DFT results

| Formula | Symmetry | Case | Theory | Result |
|---|---|---|---|---|
| Nb-Sn compound NbSn2 | I4/mmm | (001) surface, 4.6 Å film | r²SCAN+D3(BJ)-ATM | density of states within about 0.2 eV of the Fermi level 0.964 states/eV per atom |
| Ti-Co-Al compound Ti3CoAl8 | P2/m | point defect v_Al^{0} (site 3 of 5), 24-atom cell | r²SCAN | density of states within about 0.4 eV of the Fermi level 0.533 states/eV per atom |
| Ag-Cu-In compound Ag12CuIn3 | P4/mmm | point defect v_Ag^{0} (site 1 of 5), 32-atom cell | HSE06 | density of states within about 0.4 eV of the Fermi level 0.275 states/eV per atom |
| Ti-Rh compound Ti2Rh | I4/mmm | point defect Ta_Rh, 1 in 9 | HSE06 | density of states within about 0.4 eV of the Fermi level 0.617 states/eV per atom |